Computed values

Within PET-MAD-S 1.6+D3(BJ) (machine-learned potential), Ba4Ge3O10 in No. 139 (+1.5% [110] uniaxial strain, lateral dimensions fixed) is found to have a lowest Γ-point phonon frequency excluding acoustic modes (imaginary reported as negative) of 66.62 cm^-1.